According to HSE06 with r²SCAN's spin-orbit shift, a Bi₂Te₂S/bismuth tellurochloride van der Waals heterostructure has a theoretical band gap E_g of BiTeCl of 1.54 eV.

According to HSE06 with r²SCAN's spin-orbit shift, Mo0.25W0.75Te2 on MoSe2 has a theoretical band gap E_g of MoSe₂ of 1.79 eV and a theoretical band gap E_g of Mo₀.₂₅W₀.₇₅Te₂ of 1.22 eV.

According to HSE06 with r²SCAN's spin-orbit shift, an antimony triiodide/HfSSe van der Waals heterostructure has a theoretical band gap E_g of HfSSe of 1.41 eV and a theoretical band gap E_g of SbI₃ of 2.42 eV.

According to HSE06 with r²SCAN's spin-orbit shift, a lanthanum oxyiodide/WTeSe van der Waals heterostructure has a theoretical band gap E_g of WTeSe of 1.49 eV and a theoretical band gap E_g of LaOI of 4.50 eV.

At the HSE06 with r²SCAN's spin-orbit shift level, MoTeS on PbI2 shows a theoretical band gap E_g of PbI₂ of 2.54 eV and a theoretical band gap E_g of MoTeS of 1.49 eV.

According to HSE06 with r²SCAN's spin-orbit shift, a WSTe/SnSb₂Te₄ van der Waals heterostructure has a theoretical band gap E_g of SnSb₂Te₄ of 0.585 eV and a theoretical band gap E_g of WSTe of 1.65 eV.

According to HSE06 with r²SCAN's spin-orbit shift, a cadmium bromide/phosphorene van der Waals heterostructure has a theoretical band gap E_g of phosphorene of 1.55 eV and a theoretical band gap E_g of CdBr₂ of 4.38 eV.

According to HSE06 with r²SCAN's spin-orbit shift, a platinum disulfide/tin disulfide van der Waals heterostructure has a theoretical band gap E_g of SnS₂ of 2.46 eV and a theoretical band gap E_g of PtS₂ of 2.62 eV.

According to HSE06 with r²SCAN's spin-orbit shift, a SrFI/phosphorene van der Waals heterostructure has a theoretical band gap E_g of phosphorene of 1.55 eV and a theoretical band gap E_g of SrFI of 5.42 eV.

At the HSE06 with r²SCAN's spin-orbit shift level, a zirconium trisulfide/tungsten diselenide van der Waals heterostructure shows a theoretical band gap E_g of WSe₂ of 1.72 eV and a theoretical band gap E_g of ZrS₃ of 2.01 eV.

At the HSE06 with r²SCAN's spin-orbit shift level, a MoSi₂N₄/W₀.₅Mo₀.₅S₂ van der Waals heterostructure shows a theoretical band gap E_g of W0.5Mo0.5S2 of 2.05 eV and a theoretical band gap E_g of MoSi₂N₄ of 2.40 eV.

At the HSE06 with r²SCAN's spin-orbit shift level, a palladium diselenide/ZrSeS van der Waals heterostructure shows a theoretical band gap E_g of ZrSeS of 1.38 eV and a theoretical band gap E_g of PdSe₂ of 2.25 eV.

At the HSE06 with r²SCAN's spin-orbit shift level, a cadmium bromide/WSeTe van der Waals heterostructure shows a theoretical band gap E_g of WSeTe of 1.49 eV and a theoretical band gap E_g of CdBr₂ of 4.38 eV.

According to HSE06 with r²SCAN's spin-orbit shift, a gallium(II) sulfide/MoSeTe van der Waals heterostructure has a theoretical band gap E_g of MoSeTe of 1.59 eV and a theoretical band gap E_g of GaS of 3.30 eV.

According to HSE06 with r²SCAN's spin-orbit shift, an aluminum oxychloride/WSi₂N₄ van der Waals heterostructure has a theoretical band gap E_g of WSi₂N₄ of 2.73 eV and a theoretical band gap E_g of AlOCl of 7.51 eV.

According to HSE06 with r²SCAN's spin-orbit shift, a zirconium diselenide/HfSeS van der Waals heterostructure has a theoretical band gap E_g of HfSeS of 1.41 eV and a theoretical band gap E_g of ZrSe₂ of 1.08 eV.